DFT results

With harmonic transition-state theory on r2SCAN+rVV10//rev-vdW-DF2, we obtain for the reaction Ru(Me-amd)2(CO)2* → Ru(CH3NC(CH3)NCH2)(Me-amd)(CO)2* + H* on Ru(10-15) precovered with 11.8 H per nm² (1.69 nm² cell, Me-amd: N,N'-dimethylacetamidinate) (remark: the same calculation in rev-vdW-DF2 missed its lab check on clean surfaces' barriers; an adsorbed state may be short-lived; may be too fast, as any rise to the separated fragments isn't counted) a log10 of the forward rate constant in s⁻¹ at 200 °C of 4.1, a log10 of the forward rate constant in s⁻¹ at 300 °C of 5.8 and a log10 of the forward rate constant in s⁻¹ at 400 °C of 7.0.